DFT results

When HgZn₂Se₃ in Imm2, No. 44 (temperature: 600, bands: hse06, carriers: electrons, doping: 19) is calculated with AMSET without the carriers' screening of phonons (r2SCAN's bands fitted to HSE06's, with spin-orbit coupling), the Seebeck coefficient calculated with AMSET at 600 K and an electron concentration of 10¹⁹ cm⁻³ is -132 μV/K, the (S²σ)_max (n-type, T = 600 K, AMSET) is 3.6 μW/(cm K²), the peak n-type thermoelectric power factor S²σ at 600 K along the most favorable axis, from AMSET is 3.8 μW/(cm K²), the AMSET n-type PF_best/PF_worst at 600 K and the optimal doping for the best axis is 1.1 and the zT_max (n-type, 600 K, assumed κ_lat) is 0.18.
When AgMgGaTe3 in Cm is calculated with AMSET without the carriers' screening of phonons (r2SCAN's bands fitted to HSE06's, with spin-orbit coupling), the Seebeck coefficient calculated with AMSET at 600 K and an electron concentration of 10¹⁹ cm⁻³ is -273 μV/K, the intrinsic electron–polar-phonon scattering rate at 600 K is 61.9 per ps and the Fröhlich scattering fraction for electrons in the impurity-free crystal at 600 K is 86 %.
When Bi2SeS2 in Pnma (temperature: 600, bands: hse06, carriers: electrons, doping: 19) is calculated with AMSET without the carriers' screening of phonons (r2SCAN's bands fitted to HSE06's, without spin-orbit coupling), the Seebeck coefficient calculated with AMSET at 600 K and an electron concentration of 10¹⁹ cm⁻³ is -290 μV/K, the (S²σ)_max (n-type, T = 600 K, AMSET) is 6.0 μW/(cm K²), the peak n-type thermoelectric power factor S²σ at 600 K along the most favorable axis, from AMSET is 11.5 μW/(cm K²), the AMSET n-type PF_best/PF_worst at 600 K and the optimal doping for the best axis is 4.8 and the zT_max (n-type, 600 K, assumed κ_lat) is 0.26.
We ran AMSET without the carriers' screening of phonons (r2SCAN's bands fitted to HSE06's, with spin-orbit coupling) on SiTeS in P2₁/c, No. 14 and found that its Seebeck coefficient calculated with AMSET at 600 K and an electron concentration of 10¹⁹ cm⁻³ is -464 μV/K, its intrinsic electron–polar-phonon scattering rate at 600 K is 86.7 per ps and its Fröhlich scattering fraction for electrons in the impurity-free crystal at 600 K is 81 %.
We ran AMSET without the carriers' screening of phonons (r2SCAN's bands fitted to HSE06's, with spin-orbit coupling) on ordered CuGaTe₁.₅S₀.₅ in C2, No. 5 and found that its Seebeck coefficient calculated with AMSET at 600 K and an electron concentration of 10¹⁹ cm⁻³ is -241 μV/K, its intrinsic electron–polar-phonon scattering rate at 600 K is 26.9 per ps, its Fröhlich scattering fraction for electrons in the impurity-free crystal at 600 K is 87 % and its AMSET n-type conductivity at 600 K for n = 10¹⁹ cm⁻³ is 253 S/cm.
We ran AMSET without the carriers' screening of phonons (r2SCAN's bands fitted to HSE06's, with spin-orbit coupling) on ordered Mg₀.₅Cd₀.₅SnP₂ in I-4, No. 82 (temperature: 600, bands: hse06, carriers: electrons, doping: 19) and found that its Seebeck coefficient calculated with AMSET at 600 K and an electron concentration of 10¹⁹ cm⁻³ is -152 μV/K, its (S²σ)_max (n-type, T = 600 K, AMSET) is 8.1 μW/(cm K²), its peak n-type thermoelectric power factor S²σ at 600 K along the most favorable axis, from AMSET is 8.8 μW/(cm K²), its AMSET n-type PF_best/PF_worst at 600 K and the optimal doping for the best axis is 1.3 and its zT_max (n-type, 600 K, assumed κ_lat) is 0.38.
When AgMg₂GaSe₄ in Pmn2₁, No. 31 (temperature: 600, bands: hse06, carriers: electrons, doping: 19) is calculated with AMSET without the carriers' screening of phonons (r2SCAN's bands fitted to HSE06's, with spin-orbit coupling), the Seebeck coefficient calculated with AMSET at 600 K and an electron concentration of 10¹⁹ cm⁻³ is -182 μV/K, the (S²σ)_max (n-type, T = 600 K, AMSET) is 3.7 μW/(cm K²), the peak n-type thermoelectric power factor S²σ at 600 K along the most favorable axis, from AMSET is 3.9 μW/(cm K²), the AMSET n-type PF_best/PF_worst at 600 K and the optimal doping for the best axis is 1.1 and the zT_max (n-type, 600 K, assumed κ_lat) is 0.19.
When NaCuSe₂ in Pnnm, No. 58 is calculated with AMSET without the carriers' screening of phonons (r2SCAN's bands fitted to HSE06's, with spin-orbit coupling), the Seebeck coefficient calculated with AMSET at 600 K and an electron concentration of 10¹⁹ cm⁻³ is -517 μV/K and the intrinsic electron–polar-phonon scattering rate at 600 K is 95.8 per ps.